Simulation summary

Interstitial Pt in zinc-blende GeSi (F-43m) (ordered model, neutral, 1e20 defects/cm³) was studied in r2SCAN + T-matrix and Boltzmann transport (remark: this method missed its lab check; may not be converged in the phonon mesh; the real, disordered material conducts heat much less well; rough, as an atom is too loosely held to be harmonic), where its phonon thermal conductivity at 300 K including only the defect's force-constant perturbation and not its mass equals 60.6 W/mK.
The vacancy–P complex (V_Ge–P_Ge) in diamond-cubic germanium (Fd3̄m) (at the measured lattice, charge 0, spin 1/2, about Cs symmetry, nucleus: Ge with 4 Ge at 2.44 to 2.48 Å, 2.48 Å from the atom with the most spin, mean of 2 alike) was studied in PBEsol on HSE06 geometries (remark: probably depends on the cell's size; sensitive to the k-mesh), where its site spin magnetisation (Voronoi-cell integration) equals 0.038 electrons.
Within HSE, the F–Zr complex (Fᵢ–Zr_Si) in α-quartz silicon(IV) oxide (charge 0, spin 1/2, about C1 symmetry, nucleus: O with 2 Si at 1.61 Å, 2.42 Å from the atom with the most spin) is found to have an a_iso(¹⁷O) of -6.72 MHz, an anisotropic ¹⁷O hyperfine coupling constant b (A∥ = a + 2b) of -8.30 MHz, a quadrupolar coupling constant χ of oxygen-17 of -4.41 MHz, a quadrupolar asymmetry parameter ηQ of 0.32, a site spin magnetisation (Voronoi-cell integration) of 0.042 electrons and a spin-up minus spin-down s occupation in the atom's PAW sphere of 0.001 electrons.
Within r2SCAN+rVV10, a shorted capacitor of polar (Pca21) ZrO2 (001) between Mo(110) electrodes (8 cation planes thick, bcc Mo strained to fit the film, abrupt single-domain model, polarization counted from cubic fluorite, polarized from bottom to top, with one O moved from the film's outermost layer into the electrode at the bottom interface, one per 80 Å², neutral cell, planes counted from the interface that the polarization points away from) (remark: not checked against measurements) is found to have a DOS(EF) of cation plane 1 of 0.11 per eV per cation, a DOS(EF) of cation plane 2 of 0.0071 per eV per cation, a DOS(EF) of cation plane 3 of 0.00039 per eV per cation, a DOS(EF) of cation plane 4 of 4e-05 per eV per cation, a DOS(EF) of cation plane 5 of 5.3e-05 per eV per cation and a DOS(EF) of cation plane 6 of 0.00071 per eV per cation.
Mg replacing Bi in rhombohedral dibismuth triselenide (R3̄m) was studied in r2SCAN+rVV10, where its shortest Mg–Se separation, defect charge -1 equals 2.71 angstrom and its magnitude of the Mg displacement from its lattice site for defect charge -1 equals 0.10 angstrom.
An O atom (bonded to 2 Ga and 1 Zn; 2.19 Å from the defect) at an O vacancy with one H 3.0 Å away (charge -1; as H on metal; the missing O was bonded to 2 Ga and 2 Zn; the metals nearest to the vacant site are Ga at 1.1 Å, Ga at 1.7 Å, Zn at 2.5 Å, Ga at 3.2 Å and Zn at 3.4 Å) in amorphous ternary oxide containing gallium and zinc in a mole ratio of 2 to 1 was studied in r²SCAN (remark: such values missed their lab check; a learned potential made the glass; metals trap two of the electrons; includes a lasting rearrangement of the glass), where its electric quadrupole coupling constant C_Q of the O-17 nucleus equals 4.96 MHz and its ηQ equals 0.28.
The Te–Au complex (Te_Si–Au_Si) in c-elemental silicon (charge +1, spin 1, about C3v symmetry, nucleus: Si with 4 Si at 2.35 to 2.36 Å, 5.92 Å from the atom with the most spin, mean of 6 alike) was studied in HSE (remark: the ground state is unsure; the isotropic part lacks core polarization), where its A_iso(²⁹Si) equals -10.3 MHz and its ²⁹Si dipolar hyperfine coupling T (A∥ = a_iso + 2T) equals -2.32 MHz.
Within HSE06 on r2SCAN geometries, a Ga atom (neighbours O at 1.77, 1.82 and 1.88 Å; H at 1.60 Å; nearest metal Zn at 2.93 Å; 1.59 Å from the defect) at an O vacancy holding one H (charge +1; as H on metal; the missing O was bonded to 2 Ga and 1 Zn; nearest metals Ga at 1.6 Å, Ga at 2.0 Å, Zn at 2.5 Å, Zn at 3.1 Å and Zn at 3.3 Å) in amorphous ternary oxide containing gallium and zinc in a mole ratio of 1 to 1 (remark: such values missed their lab check; a learned potential made the glass; the sign means little, as η is near 1) is found to have a gallium-71 quadrupolar coupling C_Q of -13.6 MHz and a ηQ of 0.91.
the reaction 1/2 [Cu(iPr-amd)]2(g) + 1/2 N2O(g) → Cu(s) + CH3CH(CH3)NC(CH3)NC(CH3)CH3(g) + 1/2 N2(g) + 1/2 H2O(g) (iPr-amd: N,N'-diisopropylacetamidinate) was studied in ωB97M(2) with measured sublimation enthalpies (remark: the same calculation in ωB97M-V missed its lab check), where its reaction enthalpy at 298 K equals -0.81 eV.
An In atom (bonded to 5 O and 1 H; to 5 O without the defect; 2.18 Å from the defect) at an O vacancy with one H 2.8 Å away (charge -1; as H on metal; the missing O was bonded to 3 In; the metals nearest to the vacant site are In at 1.5 Å, In at 1.9 Å, In at 2.3 Å, In at 2.8 Å and In at 3.4 Å) in amorphous ternary oxide containing indium and zinc in a mole ratio of 5 to 1 was studied in r²SCAN (remark: not checked against measurements; a learned potential made the glass; metals trap two of the electrons, and in HSE06 such forms are almost never as stable as charge +1; without the cell's charged background, about 0.2 eV higher per unit of positive charge; with the core hole its sign may differ), where its initial-state chemical shift of the In 1s binding energy from its mean in the defect-free film equals -0.05 eV and its initial-state ΔBE(In 1s) vs. the same atom without the defect equals -0.10 eV.
Cu substituting for Mo at the coincidence interface of tetragonal MoSi₂(110) with N-terminated TiN(111) (most open Mo site, solute density 1/0.71 nm⁻², coincidence cell 4:9, twist 0.1°, ε(TiN) = 0.9%, 0.6%) was studied in r²SCAN (remark: not checked against measurements; an idealized interface, with no sites tried inside the TiN), where its E_seg vs. substitutional solute in bulk MoSi₂ (E_seg < 0: segregation favored) equals -0.84 eV.
Within r²SCAN, an O atom (bonded to 2 In and 1 Ga; 3.61 Å from the defect) at interstitial H (charge -1; as H on metal; nearest metals Zn at 1.8 Å, In at 1.8 Å, In at 2.7 Å, Zn at 3.3 Å and Zn at 3.3 Å) in amorphous In-Ga-Zn oxide (In:Ga:Zn = 3:2:1) (remark: not checked against measurements; a learned potential made the glass; usually not the lowest form at this charge; without the cell's charged background, about 0.2 eV higher per unit of positive charge; with the core hole its sign may differ) is found to have an initial-state chemical shift of the O 1s binding energy from its mean in the defect-free film of -0.85 eV and an initial-state ΔBE(O 1s) vs. the same atom without the defect of -0.47 eV.